Computed values

| compound | space group | theory | result |
|---|---|---|---|
| Zr3C | R-3m | r2SCAN | bulk modulus 114 GPa |
| AuI3 | P-1 | r2SCAN+rVV10 shifted to the HSE06 gap | refractive index at long wavelengths 3.57; electronic permittivity 12.8; refractive index at 589 nm 2.36; birefringence at long wavelengths 2.491; birefringence at 589 nm 0.797; onset of direct absorption at 1 per μm 1.03 eV |